Computed values

crystal, space group, theory, energy of formation [eV/atom]
CsKGe2F6, Pm, SevenNet-l3i5+D3(BJ) (machine-learned potential), -2.55
W2V2Ge3Si5, P4mm, HSE, -0.25
ZrTiOSe, P-6m2, BEEF-vdW, -1.62
Pt2CuB, Imma, GGA-PBEsol, -0.06